First-principles data

1. TiSiC₂ (P6₃mc), V_Ti⁰ defect, 32-atom cell: DFT (PBE) mean outward shift of the defect site's first shell of neighbours 0.090 Å, largest shift of a host atom 0.182 Å
2. 3R-WSe2 (R3m): rev-vdW-DF2 calculated band gap 1.02 eV [observed: WSe2 (P63/mmc): band gap 1.21 eV (indirect, bulk)]
3. Al3Cu (Pm-3m): DFT (PBE) volume 15.2 Å³ per atom
4. Al2PSb (P3m1), (11-20) surface, 6.1 Å film: DFT (PBEsol) ionization potential 5.09 eV
5. In₃SbBi₂ (P3m1): DFT (PBEsol) lattice constant a 4.702 Å, lattice constant c 11.53 Å
6. AlB2-type ZrB2 (P6/mmm), neutral B interstitial, 24-atom cell: DFT (LDA) density of states within about 0.4 eV of the Fermi level 0.158 states/eV per atom
7. Pd2Al (Pnma): DFT (PBE) lattice constant a 5.477 Å, lattice constant b 4.104 Å, lattice constant c 7.877 Å, density 8.998 g/cm³, mean distance to the nearest neighbour 2.571 Å, shortest distance between two atoms 2.571 Å [observed: density 9.339 g/cm³ (X-ray)]
8. L1₁-ordered CuPt, (101̄0) surface plane, 5.5 Å film: PET-MAD-S 1.6 (machine-learned potential) surface energy 2.10 J/m²
9. VGeSi (F222): DFT (PBE) density of states within about 0.2 eV of the Fermi level 0.620 states/eV per atom
10. Sc₂YN₃ (P3̄m1), (101̄0) surface plane, 8.5 Å film: DFT (PBEsol) density of states within about 0.2 eV of the Fermi level 0.359 states/eV per atom
11. BiSnCu₂ (P6̄m2): MS2 (remark: doubtful) mean Fermi velocity 8.481 10⁵ m/s
12. zinc-blende mercuric selenide, (110) surface plane, 10.9 Å film: DFT (PBEsol) surface energy 0.21 J/m²
13. MoCaBa₂O₆ (I4/m), La_Ba defect, 1 in 6: DFT (r2SCAN) lattice constant a 5.902 Å, lattice constant c 8.395 Å, mean distance from the doped site to its 12 nearest neighbours 2.910 Å, change in volume per atom -0.927 %
14. AlGaSc₂O₆ (R3), V_O⁰ defect (site 1 of 2), 40-atom cell: DFT (LDA) mean outward shift of the defect site's first shell of neighbours -0.069 Å, largest shift of a host atom 0.533 Å
15. bcc strontium: DFT (PBEsol) lattice constant a 4.677 Å, density 2.844 g/cm³, mean distance to the nearest neighbour 4.050 Å, shortest distance between two atoms 4.050 Å [observed: a = 4.85 Å (γ, cI2), density 2.52 g/cm³ (γ, bcc, high-temperature phase, actual measurement temperature unclear)]
16. hafnium germanate (Cmmm), Bi_Ge defect, 1 in 4: DFT (PBE) lattice constant a 6.733 Å, lattice constant b 6.757 Å, lattice constant c 3.150 Å, mean distance from the doped site to its 6 nearest neighbours 2.224 Å, change in volume per atom 6.032 %
17. wurtzite aluminum antimonide (P6₃mc): HSE06@PBE calculated smallest direct gap 1.580 eV [observed: AlSb (phase not stated): smallest direct gap 2.2 eV (77 K)]
18. Ni₂FeMn (Pmmm): DFT (LDA) (remark: not the ground state) density of states within about 0.2 eV of the Fermi level 1.322 states/eV per atom, mean Fermi velocity 2.144 10⁵ m/s, spin polarisation near the Fermi level 31.91 %, largest spin moment on one atom 2.299 μB
19. LiCaN (Pnma), (010) surface, 3.6 Å film: DFT (PBEsol) electron affinity 2.17 eV
20. beta-gallium(III) oxide (C2/m), (100) surface plane, 17.9 Å film: PBE0@PBE ionization potential 8.78 eV
21. diiron boride (I4/mcm), (101) surface plane, 4.8 Å film: DFT (r2SCAN) net moment 1.66 μB per atom
22. Ga4AlP2As3 (Cm): DFT (LDA) hole mass (harmonic mean over directions) 0.167 m_e
23. orthorhombic NiGe (Pnma): PW91 density of states within about 0.2 eV of the Fermi level 0.295 states/eV per atom
24. NbScC₂ (R3̄m): DFT (PBEsol) density of states within about 0.2 eV of the Fermi level 0.161 states/eV per atom, mean Fermi velocity 5.366 10⁵ m/s